{"formula": "GaPt2SbTi2(1 1 0) slab", "sg": "I-42d", "case": "10.7 Å film", "xc": "rev-vdW-DF2", "remark": "doubtful: it includes the strain energy of another functional's geometry", "specific surface energy [J/m2]": 1.85}
{"formula": "Au5Cu4Ga2(0 0 1) slab", "sg": "C2/m", "case": "9.6 Å film", "xc": "SevenNet-l3i5 (machine-learned potential)", "specific surface energy [J/m2]": 0.69}
{"formula": "FePTe", "sg": "P21/c", "case": "(001) surface, 13.7 Å film", "xc": "LDA", "remark": "doubtful: it includes the strain energy of another functional's geometry", "specific surface energy [J/m2]": 1.35}
{"formula": "Cd6SSe5(0 1 0) slab", "sg": "Cmmm", "case": "16.8 Å film", "xc": "r2SCAN", "specific surface energy [J/m2]": 0.30}
{"formula": "SnTaTi(0 0 1) slab", "sg": "I4/mmm", "case": "21.9 Å film", "xc": "HSE06", "remark": "doubtful: it includes the strain energy of another functional's geometry", "specific surface energy [J/m2]": 0.96}
{"formula": "Au4Pd2Sr(1 0 0) slab", "sg": "I4/mmm", "case": "10.4 Å film", "xc": "PET-OMat-S (machine-learned potential)", "specific surface energy [J/m2]": 0.84}
{"formula": "Ag4Al3Cu(1 1 0) slab", "sg": "P2/m", "case": "7.4 Å film", "xc": "MACE-MPA-0 (machine-learned potential)", "remark": "doubtful: the cells may differ in a second way, such as a distortion that only some of them made, so their differences needn't come from the stated change", "specific surface energy [J/m2]": 0.68}
{"formula": "Ge3RhSr(1 0 0) slab", "sg": "I4mm", "case": "4.4 Å film", "xc": "LDA", "remark": "doubtful: it includes the strain energy of another functional's geometry", "specific surface energy [J/m2]": 1.12}
{"formula": "TaW6(10-10) slab", "sg": "R-3", "case": "10.3 Å film", "xc": "r2SCAN+rVV10", "remark": "doubtful: it includes the strain energy of another functional's geometry", "specific surface energy [J/m2]": 4.01}
{"formula": "Rb2SnSrTe4(1 0 0) slab", "sg": "I-42m", "case": "13.0 Å film", "xc": "r2SCAN", "specific surface energy [J/m2]": 0.21}
{"formula": "BaSSe2(1 0 0) slab", "sg": "P-42_1m", "case": "10.6 Å film", "xc": "PBEsol+D3(BJ)", "remark": "doubtful: it includes the strain energy of another functional's geometry", "specific surface energy [J/m2]": 0.63}
{"formula": "IrLiMnO6(11-20) slab", "sg": "P312", "case": "5.0 Å film", "xc": "r2SCAN+rVV10", "remark": "doubtful: it includes the strain energy of another functional's geometry", "specific surface energy [J/m2]": 0.89}
{"formula": "IrLaSn3(1 0 0) slab", "sg": "I4mm", "case": "9.5 Å film", "xc": "optB88-vdW", "remark": "doubtful: it includes the strain energy of another functional's geometry", "specific surface energy [J/m2]": 0.68}
{"formula": "cadmium selenide (CdSe)", "sg": "P4_2/mnm", "case": "(0 0 1) slab, 6.5 Å film", "xc": "LDA", "remark": "doubtful: it includes the strain energy of another functional's geometry", "specific surface energy [J/m2]": 0.49}
{"formula": "Cu2LaY(1 1 0) slab", "sg": "Fm-3m", "case": "12.4 Å film", "xc": "HSE06", "remark": "doubtful: it includes the strain energy of another functional's geometry", "specific surface energy [J/m2]": 0.95}
{"formula": "Cd3HgS2Se2(11-20) slab", "sg": "R3m", "case": "6.3 Å film", "xc": "PBEsol", "specific surface energy [J/m2]": 0.36}
{"formula": "CGeSiSn(0 1 0) slab", "sg": "Pmm2", "case": "13.2 Å film", "xc": "r2SCAN+D3(BJ)", "specific surface energy [J/m2]": 1.30}
{"formula": "Al6CoCu2Ru(11-20) slab", "sg": "P3m1", "case": "4.1 Å film", "xc": "HSE06", "remark": "doubtful: it includes the strain energy of another functional's geometry", "specific surface energy [J/m2]": 1.67}
{"formula": "Y2Pt", "sg": "Pnma", "case": "(001) surface, 17.4 Å film", "xc": "WC", "remark": "doubtful: it includes the strain energy of another functional's geometry", "specific surface energy [J/m2]": 1.23}
{"formula": "As4Fe(0 0 1) slab", "sg": "C2/m", "case": "9.3 Å film", "xc": "r2SCAN", "specific surface energy [J/m2]": 1.34}
{"formula": "AlCrCu(1 1 0) slab", "sg": "P4/nmm", "case": "8.3 Å film", "xc": "HSE12s", "remark": "doubtful: it includes the strain energy of another functional's geometry", "specific surface energy [J/m2]": 1.98}
{"formula": "CaIr2ScTa(1 0 0) slab", "sg": "I-4m2", "case": "6.5 Å film", "xc": "optB88-vdW", "remark": "doubtful: it includes the strain energy of another functional's geometry", "specific surface energy [J/m2]": 1.75}
{"formula": "CoCu5Ni2(11-20) slab", "sg": "R3m", "case": "5.0 Å film", "xc": "PBEsol", "specific surface energy [J/m2]": 2.27}
{"formula": "Al2Au8Mg(1 1 0) slab", "sg": "C2/m", "case": "7.7 Å film", "xc": "HSE06", "remark": "doubtful: it includes the strain energy of another functional's geometry", "specific surface energy [J/m2]": 1.08}
{"formula": "Ag2Cu5(0001) slab", "sg": "R-3m", "case": "14.8 Å film", "xc": "EAM (force field)", "specific surface energy [J/m2]": 0.90}
{"formula": "aluminum oxide (Al2O3)", "sg": "C2/c", "case": "(0 1 0) slab, 8.6 Å film", "xc": "PET-MAD-S 1.6+D3(BJ) (machine-learned potential)", "specific surface energy [J/m2]": 1.97, "expt.": "Al2O3 (phase not stated): mean surface energy 0.905 J/m² (polycrystal)"}
{"formula": "Ti6Pb2O", "sg": "P-3m1", "case": "(10-10) surface, 10.3 Å film", "xc": "r2SCAN", "specific surface energy [J/m2]": 1.33}
{"formula": "Al2GaN3(1 0 0) slab", "sg": "I-4m2", "case": "4.7 Å film", "xc": "HISS", "remark": "doubtful: it includes the strain energy of another functional's geometry", "specific surface energy [J/m2]": 2.50}
{"formula": "CoFe4Ga(1 1 0) slab", "sg": "P4/mmm", "case": "8.1 Å film", "xc": "HSE06", "remark": "doubtful: it includes the strain energy of another functional's geometry", "specific surface energy [J/m2]": 1.78}
{"formula": "Cd4ZnS3Se2", "sg": "Cm", "case": "(010) surface, 6.2 Å film", "xc": "vdW-DF-cx", "remark": "doubtful: it includes the strain energy of another functional's geometry", "specific surface energy [J/m2]": 0.55}
{"formula": "calcium tungstate (CaWO4)", "sg": "I4_1/a", "case": "(1 0 1) slab, 4.7 Å film", "xc": "MACE-MPA-0 (machine-learned potential)", "specific surface energy [J/m2]": 0.48}
{"formula": "PtTa8(0 0 1) slab", "sg": "Fmmm", "case": "20.5 Å film", "xc": "EAM (force field)", "specific surface energy [J/m2]": 2.05}